crystal  method  remark  E$_c$ − E$_F$ at the interface [eV]  E$_F$ − E$_v$ at the interface [eV]
Fm-3m Co$_2$FeSi (110)/Fd-3m CoAl$_2$O$_4$ (110) interface  r2SCAN+rVV10 with HSE06 band edges  this method failed a lab check: a barrier's change between two metals on one substrate  2.80  2.28